Compound; Symmetry; Case; Theory; Remark; Average Fermi velocity [×10⁵ m/s]
orthorhombic Pt3Ta; Pmmn, no. 59; r2SCAN structure, axes a < c < b; LAK; -; 4.94
orthorhombic Cd2Cs5Tl11; Amm2, no. 38; r2SCAN structure, axes a < c < b; r2SCAN; -; 6.64
rhombohedral La2Rh7; R-3m, no. 166; r2SCAN structure; LAK; -; 3.46
CaAu2Si2; I4/mmm; r2SCAN structure; r2SCAN; -; 9.92
orthorhombic NiOZr3; Cmcm, no. 63; r2SCAN structure, axes a < c < b; r2SCAN + SOC; -; 3.49
LiPdH; P4/mmm; r2SCAN structure; HSE06; -; 11.7
Cs2Cu5Se4; Cmcm; r2SCAN structure, axes a < c < b; HSE06; -; 5.10
Lu2Ni2In; Cmmm; r2SCAN structure, axes c < a < b; LAK; -; 6.19
hexagonal Ba5Ga5Pb; P-6m2, no. 187; r2SCAN structure; HSE06; -; 5.23
orthorhombic OsB2; Pmmn; r2SCAN structure, axes a < c < b; r2SCAN; -; 6.82
hexagonal GaMg2; P-62c, no. 190; r2SCAN structure; PBEsol; -; 7.14
tetragonal N5Nb4; I4/m, no. 87; r2SCAN structure; PBEsol; -; 7.63
orthorhombic B2CLu; Pbam, no. 55; r2SCAN structure, axes c < a < b; r2SCAN; -; 6.44
cubic HgSr; Pm-3m, no. 221; r2SCAN structure; HSE06; -; 9.01
hexagonal Nb3S4; P63/m, no. 176; r2SCAN structure; HSE06; -; 3.72
Mg; Im-3m; r2SCAN structure; PBEsol; the lattice has imaginary phonons at 295 K in one or more functionals; 12.5
cubic LiMgPdSb; F-43m, no. 216; r2SCAN structure; r2SCAN; the lattice has imaginary phonons at 295 K in one or more functionals; 6.32
tetragonal AuNa2; I4/mcm, no. 140; r2SCAN structure; LAK; -; 11.3
hexagonal AlYZn; P63/mmc, no. 194; r2SCAN structure; HSE06; -; 6.32
tetragonal Ni2SnZr2; P42/mnm, no. 136; r2SCAN structure; PBEsol; -; 2.78
Li2Ca2Ta3O10; I4/mmm; r2SCAN structure; PBEsol; -; 5.33
Os; P63/mmc; r2SCAN structure; LAK; -; 8.51
C15 Al2Ca; Fd-3m; r2SCAN structure; PBEsol; -; 8.04
NbPtSi; Pnma; r2SCAN structure, axes b < a < c; r2SCAN; -; 3.36
FeSi-type AuBe; -; r2SCAN structure; PBEsol; -; 7.26
ZrRu2; P63/mmc; r2SCAN structure; HSE06; -; 3.23
hexagonal Be2Hf; P6/mmm, no. 191; r2SCAN structure; PBEsol; the lattice has imaginary phonons at 295 K in one or more functionals; 5.08
orthorhombic Hf5P7Pd9; Amm2, no. 38; r2SCAN structure, axes a < c < b; r2SCAN; -; 2.58
cubic Li2PtSb; F-43m, no. 216; r2SCAN structure; r2SCAN + SOC; -; 8.77
Hf2Be17; R-3m; r2SCAN structure; PBEsol; -; 6.28
orthorhombic Al4NiY; Cmcm, no. 63; r2SCAN structure, axes a < c < b; r2SCAN; -; 6.50
hexagonal Ge3Sc5; P63/mcm, no. 193; r2SCAN structure; LAK; -; 2.20